{"compound": "B2AsP", "space_group": "#31", "method": "PBEsol, with HSE06's band energies", "percentage of n-type resistivity due to acoustic-phonon scattering, rounded to the nearest 5% [%]": 45, "electron transport relaxation time τe [fs]": 300, "μe (best axis, full e–ph matrix elements) [cm2/V·s]": 2200, "thermopower magnitude at an electron density of 10¹⁸ cm⁻³ from the same model [μV/K]": 430, "HSE06 electron DOS effective mass [m_0]": 0.77, "μw (n-type) [cm2/V·s]": 1200}